Simulation summary

According to HSE06, orthorhombic Bi2 Ni4 Sb2 Zr3 (Fmm2, No. 42) has a calculated largest gap near E$_F$ of 0.606 eV and a calculated occupied-unoccupied gap of 0.606 eV.
At the HSE06 level, 1T-titanium disulfide shows a calculated VBM–CBM gap of 0.55 eV. In experiments on TiS2 (P-3m1), the optical gap is 0.7 eV (C6, 298 K, Ti1+xS2, x near 0).
According to r²SCAN+rVV10, a neutral O interstitial in Sc2TeS (P63/mmc) (32-atom cell, from the pure elements) has a defect formation enthalpy ΔH$_f$ of -3.14 eV.
At the r2SCAN level, a neutral Pd vacancy (site 5 of 6) in Pd15AuIn4 (P4/mmm) (40-atom cell) shows an average displacement of first-nearest-neighbor atoms away from the defect site of -0.040 Å and a largest atomic shift in the host crystal of 0.072 Å.
According to HSE06, a Cd-for-Ga substitution in rock-salt gallium telluride (1 in 16) has a substitution energy E$_{sub}$ of -0.26 eV.
According to LDA, SnSiTe3 (P-31m) has a calculated VBM–CBM gap of 0.00 eV.
According to HSE12s, the neutral Ag vacancy in cubic Ag1 Au1 Ca2 (Fm-3m, No. 225) (32-atom cell) has a density of states N(E) averaged over approximately E$_F$ ± 0.4 eV of 0.552 states/eV per atom.
According to HSE12s, Ta2W (C2/m) has a density of states N(E) averaged over approximately E$_F$ ± 0.4 eV of 0.817 states/eV per atom.
According to rVV10, orthorhombic Ga1 In1 P1 Sb1 (I2$_1$2$_1$2$_1$, No. 24) has a calculated occupied-unoccupied gap of 0.083 eV.
At the r2SCAN level, a (110)-oriented surface of tetragonal Bi1 Sc1 Se1 (P4/nmm, No. 129) (8.1 Å film) shows a γ$_{surf}$ of 0.44 J m⁻².
At the HSE06 level, monoclinic Ag2 As2 Ga4 S3 Se1 (C2, No. 5) (remark: doubtful: it includes the strain energy of another functional's geometry) shows a mixing energy relative to AgGa$_2$AsSe$_2$ and AgGa$_2$AsS$_2$ in the I-4m2 structure of -0.019 meV atom⁻¹.
At the HSE06 level, monoclinic Ag1 Au2 Pd7 Sn2 (Cm, No. 8) shows a density of states N(E) averaged over approximately E$_F$ ± 0.4 eV of 0.298 states/eV per atom.